Simulation summary

aqueous-phase conversion of [VO2(OH)2]⁻ to [VO2(C6H5O2)(OH)]⁻ by C6H6O2 with release of H2O, ligand, in any protonation state: catecholate
functional: ωB97M-V/SMD//B3LYP-D4 with no outer waters
remark: not checked against measurements, and ωB97M-V/SMD's mean absolute error on binding constants is 8.1 log units
logarithm of the equilibrium constant (log_10 K) at 25 °C: 0.0
standard Gibbs free energy of reaction at 25 °C: 0.1 kJ/mol

addition of H⁺ and HSO4⁻ to [NbO(OH)3(H2O)2](aq) with loss of H2O to produce [Nb(SO4)(OH)3(H2O)2](aq), ligand, in any protonation state: sulfate
functional: ωB97M-V/C-PCM//B3LYP-D4 with no outer waters and a literature proton hydration energy
remark: not checked against measurements, and ωB97M-V/SMD's mean absolute error on binding constants is 8.1 log units
logarithm of the equilibrium constant (log_10 K) at 25 °C: 1.2

reaction of [SiO2(OH)2]²⁻ with C2H6O2 in water to give [SiO2(C2H5O2)(OH)]²⁻ and H2O, ligand, in any protonation state: ethylene glycol
functional: PBE0-D3(BJ)/SMD//B3LYP-D4 with 12 explicit outer waters
remark: not checked against measurements, and ωB97M-V/SMD's mean absolute error on binding constants is 1.8 log units
logarithm of the equilibrium constant (log_10 K) at 25 °C: 0.9

the aqueous equilibrium [TiOCl3(OH)]²⁻ + Cl⁻ + H⁺ ⇌ [TiOCl4]²⁻ + H2O
functional: PBE0-D3(BJ)/SMD//B3LYP-D4 with no outer waters and a literature proton hydration energy
remark: not checked against measurements, and ωB97M-V/SMD's mean absolute error on binding constants is 8.1 log units
logarithm of the equilibrium constant (log_10 K) at 25 °C: 10.7

the aqueous equilibrium [ZrCl3(OH)(H2O)2] + Cl⁻ + H⁺ ⇌ [ZrCl4(H2O)2] + H2O
functional: PBE0-D3(BJ)/SMD//B3LYP-D4 with 12 explicit outer waters
remark: not checked against measurements, and ωB97M-V/SMD's mean absolute error on binding constants is 1.8 log units
logarithm of the equilibrium constant (log_10 K) at 25 °C: -5.4

aqueous-phase ligand substitution step [TiO(H2O)5]²⁺ + C2H5NO2 ⇄ [TiO(C2H5NO2)(H2O)4]²⁺ + H2O, ligand, in any protonation state: glycinate
functional: DLPNO-CCSD(T)/CBS//B3LYP-D4 plus ωB97M-V/SMD solvation with no outer waters
remark: not checked against measurements, and ωB97M-V/SMD's mean absolute error on binding constants is 8.1 log units
logarithm of the equilibrium constant (log_10 K) at 25 °C: 3.9

the aqueous equilibrium [Zr(OH)4(H2O)2] + HCO3⁻ + H⁺ ⇌ [Zr(CO3)(OH)2(H2O)3] + H2O, ligand, in any protonation state: carbonate
functional: ωB97M-V/SMD//B3LYP-D4 with no outer waters and a literature proton hydration energy
remark: not checked against measurements, and ωB97M-V/SMD's mean absolute error on binding constants is 8.1 log units
logarithm of the equilibrium constant (log_10 K) at 25 °C: 10.1
standard Gibbs free energy of reaction at 25 °C: -57.6 kJ/mol

aqueous conversion of [Sn(OH)4(H2O)2] and C5H8O2 into [Sn(C5H7O2)(OH)3(H2O)] with elimination of 2 H2O, ligand, in any protonation state: acetylacetonate
functional: PBE0-D3(BJ)/SMD//B3LYP-D4 with 12 explicit outer waters
remark: not checked against measurements, and ωB97M-V/SMD's mean absolute error on binding constants is 1.8 log units
logarithm of the equilibrium constant (log_10 K) at 25 °C: 6.0

reaction of [WO2(OH)2(H2O)2] with C6H6O in water to give [WO2(C6H5O)(OH)(H2O)2] and H2O, ligand, in any protonation state: phenolate
functional: r²SCAN-D4/SMD//B3LYP-D4 with 12 explicit outer waters
remark: not checked against measurements, and ωB97M-V/SMD's mean absolute error on binding constants is 1.8 log units
logarithm of the equilibrium constant (log_10 K) at 25 °C: 0.6

the aqueous equilibrium [Hf(OH)4(H2O)2] + C3H4O4 ⇌ [Hf(C3H2O4)(OH)2(H2O)3] + H2O, ligand, in any protonation state: malonate
functional: ωB97M-V/C-PCM//B3LYP-D4 with no outer waters
remark: not checked against measurements, and ωB97M-V/SMD's mean absolute error on binding constants is 8.1 log units
logarithm of the equilibrium constant (log_10 K) at 25 °C: 8.0

the aqueous equilibrium [TaO(OH)3(H2O)2] + C6H5NO2 ⇌ [TaO(C6H4NO2)(OH)2(H2O)] + 2 H2O, ligand, in any protonation state: picolinate
functional: LC-ωPBE-D3(BJ)/SMD//B3LYP-D4 with no outer waters
remark: not checked against measurements, and ωB97M-V/SMD's mean absolute error on binding constants is 8.1 log units
logarithm of the equilibrium constant (log_10 K) at 25 °C: 8.6

aqueous equilibrium [MoO3(C2H3O2)]⁻ + C2H4O2 ⇌ [MoO3(C2H3O2)(C2H4O2)]⁻, ligand, in any protonation state: acetate
functional: ωB97M-V/C-PCM//B3LYP-D4 with no outer waters
remark: not checked against measurements, and ωB97M-V/SMD's mean absolute error on binding constants is 8.1 log units
logarithm of the equilibrium constant (log_10 K) at 25 °C: 0.3

uptake of H⁺ and Cl⁻ ions by the [CrO3(OH)]⁻ anion in aqueous medium to form [CrO3Cl]⁻ plus H2O
functional: r²SCAN-D4/SMD//B3LYP-D4 with 12 explicit outer waters
remark: not checked against measurements, and ωB97M-V/SMD's mean absolute error on binding constants is 1.8 log units
logarithm of the equilibrium constant (log_10 K) at 25 °C: -5.1

the aqueous equilibrium [Si(OH)4] + C2H5NO2 ⇌ [Si(C2H4NO2)(OH)3] + H2O, ligand, in any protonation state: glycinate
functional: r²SCAN-D4/SMD//B3LYP-D4 with 12 explicit outer waters
remark: not checked against measurements, and ωB97M-V/SMD's mean absolute error on binding constants is 1.8 log units
logarithm of the equilibrium constant (log_10 K) at 25 °C: -9.6

the aqueous equilibrium [NbO(OH)3(H2O)2] + NH2OH ⇌ [NbO(NH2OH)(OH)3(H2O)] + H2O, ligand, in any protonation state: hydroxylamine
functional: PBE0-D3(BJ)/SMD//B3LYP-D4 with no outer waters
remark: not checked against measurements, and ωB97M-V/SMD's mean absolute error on binding constants is 8.1 log units
logarithm of the equilibrium constant (log_10 K) at 25 °C: 4.0

the aqueous equilibrium [VOF2(H2O)3]⁺ + HF ⇌ [VOF2(HF)(H2O)2]⁺ + H2O
functional: LC-ωPBE-D3(BJ)/SMD//B3LYP-D4 with no outer waters
remark: not checked against measurements, and ωB97M-V/SMD's mean absolute error on binding constants is 8.1 log units
logarithm of the equilibrium constant (log_10 K) at 25 °C: -4.2

the aqueous equilibrium [SnCl2(OH)4]²⁻ + Cl⁻ + H⁺ ⇌ [SnCl3(OH)3]²⁻ + H2O
functional: ωB97M-V/C-PCM//B3LYP-D4 with no outer waters and a literature proton hydration energy
remark: not checked against measurements, and ωB97M-V/SMD's mean absolute error on binding constants is 8.1 log units
logarithm of the equilibrium constant (log_10 K) at 25 °C: 8.3

addition of H⁺ and CH3O3S⁻ to [Zr(OH)4(H2O)2](aq) with loss of H2O to produce [Zr(CH3O3S)(OH)3(H2O)2](aq), ligand, in any protonation state: methanesulfonate
functional: DLPNO-CCSD(T)/CBS//B3LYP-D4 plus ωB97M-V/SMD solvation with no outer waters and a literature proton hydration energy
remark: not checked against measurements, and ωB97M-V/SMD's mean absolute error on binding constants is 8.1 log units
logarithm of the equilibrium constant (log_10 K) at 25 °C: 7.2

the aqueous equilibrium [MoO3(OH)]⁻ + H4SiO4 ⇌ [MoO3(H3SiO4)]⁻ + H2O, ligand, in any protonation state: silicate
functional: PBE0-D3(BJ)/SMD//B3LYP-D4 with 12 explicit outer waters
remark: not checked against measurements, and ωB97M-V/SMD's mean absolute error on binding constants is 1.8 log units
logarithm of the equilibrium constant (log_10 K) at 25 °C: 1.0

reaction of [TaO(OH)3(H2O)2] with C6H6O in water to give [Ta(C6H5O)(OH)4(H2O)] and H2O, ligand, in any protonation state: phenolate
functional: LC-ωPBE-D3(BJ)/SMD//B3LYP-D4 with no outer waters
remark: not checked against measurements, and ωB97M-V/SMD's mean absolute error on binding constants is 8.1 log units
logarithm of the equilibrium constant (log_10 K) at 25 °C: 3.0

aqueous ligand substitution [Mo(OH)4(H2O)2] + H⁺ + Cl⁻ → [MoCl(OH)3(H2O)2] + H2O
functional: ωB97M-V/SMD//B3LYP-D4 with no outer waters and a literature proton hydration energy
remark: not checked against measurements, and ωB97M-V/SMD's mean absolute error on binding constants is 8.1 log units
logarithm of the equilibrium constant (log_10 K) at 25 °C: 12.1
standard Gibbs free energy of reaction at 25 °C: -69.2 kJ/mol

aqueous-phase conversion of [VO2(OH)2]⁻ to [VO2(C2H3O2)(OH)]⁻ by C2H4O2 with release of H2O, ligand, in any protonation state: acetate
functional: ωB97M-V/SMD//B3LYP-D4 with no outer waters
remark: not checked against measurements, and ωB97M-V/SMD's mean absolute error on binding constants is 8.1 log units
logarithm of the equilibrium constant (log_10 K) at 25 °C: 0.0
standard Gibbs free energy of reaction at 25 °C: 0.2 kJ/mol

reaction of [MoO2(C2H3O2)(OH)(H2O)2] with C2H4O2 in water to give [MoO2(C2H3O2)(C2H4O2)(OH)(H2O)] and H2O, ligand, in any protonation state: acetate
functional: r²SCAN-D4/SMD//B3LYP-D4 with no outer waters
remark: not checked against measurements, and ωB97M-V/SMD's mean absolute error on binding constants is 8.1 log units
logarithm of the equilibrium constant (log_10 K) at 25 °C: -2.0

the aqueous equilibrium [WO2(OH)2(H2O)2] + C2H4O3 ⇌ [WO(C2H2O3)(OH)2(H2O)] + 2 H2O, ligand, in any protonation state: glycolate
functional: ωB97M-V/C-PCM//B3LYP-D4 with no outer waters
remark: not checked against measurements, and ωB97M-V/SMD's mean absolute error on binding constants is 8.1 log units
logarithm of the equilibrium constant (log_10 K) at 25 °C: 5.2

reaction of [TaO(OH)3(H2O)2] with H3PO4 in water to give [Ta(HPO4)(OH)3(H2O)2] and H2O, ligand, in any protonation state: phosphate
functional: LC-ωPBE-D3(BJ)/SMD//B3LYP-D4 with no outer waters
remark: not checked against measurements, and ωB97M-V/SMD's mean absolute error on binding constants is 8.1 log units
logarithm of the equilibrium constant (log_10 K) at 25 °C: 9.2

the aqueous equilibrium [Si(C3H3O4)(OH)3] + C3H4O4 ⇌ [Si(C3H2O4)(C3H3O4)(OH)(H2O)2], ligand, in any protonation state: malonate
functional: DLPNO-CCSD(T)/CBS//B3LYP-D4 plus ωB97M-V/SMD solvation with no outer waters
remark: not checked against measurements, and ωB97M-V/SMD's mean absolute error on binding constants is 8.1 log units
logarithm of the equilibrium constant (log_10 K) at 25 °C: -11.9

reaction of [Ru(OH)4(H2O)2] with H2O2 in water to give [Ru(HO2)(OH)3(H2O)2] and H2O, ligand, in any protonation state: peroxide
functional: PBE0-D3(BJ)/SMD//B3LYP-D4 with 12 explicit outer waters
remark: not checked against measurements, and ωB97M-V/SMD's mean absolute error on binding constants is 1.8 log units
logarithm of the equilibrium constant (log_10 K) at 25 °C: 2.6

aqueous conversion of [Ti(OH)4(H2O)2] and C2H6O2 into [Ti(C2H5O2)(OH)3] with elimination of 3 H2O, ligand, in any protonation state: ethylene glycol
functional: r²SCAN-D4/SMD//B3LYP-D4 with 12 explicit outer waters
remark: not checked against measurements, and ωB97M-V/SMD's mean absolute error on binding constants is 1.8 log units
logarithm of the equilibrium constant (log_10 K) at 25 °C: 3.5

aqueous equilibrium [NbO(OH)4(H2O)]⁻ + C2H5NO2 ⇌ [NbO(C2H4NO2)(OH)3]⁻ + 2 H2O, ligand, in any protonation state: glycinate
functional: ωB97M-V/SMD//B3LYP-D4 with no outer waters
remark: not checked against measurements, and ωB97M-V/SMD's mean absolute error on binding constants is 8.1 log units
logarithm of the equilibrium constant (log_10 K) at 25 °C: 6.4
standard Gibbs free energy of reaction at 25 °C: -36.6 kJ/mol

aqueous-phase conversion of [VO2(OH)2]⁻ to [VO(O2)(OH)2]⁻ by H2O2 with release of H2O, ligand, in any protonation state: peroxide
functional: r²SCAN-D4/SMD//B3LYP-D4 with 12 explicit outer waters
remark: not checked against measurements, and ωB97M-V/SMD's mean absolute error on binding constants is 1.8 log units
logarithm of the equilibrium constant (log_10 K) at 25 °C: 5.2

aqueous conversion of [Ti(OH)4(H2O)2] and C5H9NO2 into [Ti(C5H8NO2)(OH)3(H2O)] with elimination of 2 H2O, ligand, in any protonation state: L-prolinate
functional: ωB97M-V/SMD//B3LYP-D4 with no outer waters
remark: not checked against measurements, and ωB97M-V/SMD's mean absolute error on binding constants is 8.1 log units
logarithm of the equilibrium constant (log_10 K) at 25 °C: 7.2
standard Gibbs free energy of reaction at 25 °C: -41.3 kJ/mol

reaction of [TiO(OH)4]²⁻ with C4H6O6 in water to give [Ti(C4H3O6)(OH)3(H2O)]²⁻ and H2O, ligand, in any protonation state: L-tartrate
functional: ωB97M-V/SMD//B3LYP-D4 with 12 explicit outer waters
remark: not checked against measurements, and ωB97M-V/SMD's mean absolute error on binding constants is 1.8 log units
logarithm of the equilibrium constant (log_10 K) at 25 °C: 19.2
standard Gibbs free energy of reaction at 25 °C: -109.4 kJ/mol